Simulation summary

1. AlI/RhAl(110) with mixed Al/Rh termination: rev-vdW-DF2 shortest Al-Rh distance (adsorbate Al, surface Rh) 2.43 Å, shortest bond between an Al atom of the adsorbate and an Al atom of the surface 2.88 Å, internal Al-I bond length of the adsorbate 2.48 Å